SrNiCoF6 in P-31c, trigonal / r²SCAN+U / EFG V_zz (F): -5.75 ×10²¹ V/m² / asymmetry parameter η of the F EFG tensor: 0.42